Computed values

| Crystal | Theory | Remark | Result |
|---|---|---|---|
| non-crystalline silicon aluminum barium oxynitride (Si₀.₆₆Al₀.₁₇Ba₀.₁₇O₁.₀₂₃N₀.₄₈₁) | r2SCAN meta-GGA | a learned potential made the glass | static dielectric constant 8.71 |
| non-crystalline Sn₀.₆₈Ge₀.₁₉In₀.₁₃O₁.₉₄ | r2SCAN with HSE06's shift | a learned potential made the glass | refractive index at 633 nm 2.035 |
| a-Co₀.₃₈Fe₀.₃₈P₀.₂₄ | r2SCAN meta-GGA | a learned potential made the glass | density 7.471 g/cm³; mean coordination 12.0; mean bond length 2.519 Å; formation energy -0.164 eV/atom |
| non-crystalline Se₀.₅₆Sb₀.₃₁As₀.₁₃ | r2SCAN meta-GGA | a learned potential made the glass | static dielectric constant 24.4 |
| amorphous Ga30Ge25As15Se30 | r2SCAN with HSE06's shift | a learned potential made the glass; this method failed a lab check: Tauc gap, between like materials | calculated Tauc gap 0.889 eV |
| non-crystalline Hf₀.₄₄Zr₀.₃₉Sc₀.₁₇O₁.₉₂ | r2SCAN meta-GGA | a learned potential made the glass | static dielectric constant 20.2 |
| non-crystalline Hf₀.₄₇Si₀.₃₁Zr₀.₁₃Mg₀.₀₉O₁.₉₁ | r2SCAN with HSE06's shift | a learned potential made the glass | calculated Tauc gap 5.67 eV; refractive index at 633 nm 1.903 |
| non-crystalline Ga₀.₇₄Sn₀.₂₆O₁.₆₃ | r2SCAN+rVV10 | a learned potential made the glass | density 5.739 g/cm³; Young's modulus 123 GPa; mean coordination of the cations 5.03; mean bond length 1.951 Å; formation energy -1.92 eV/atom |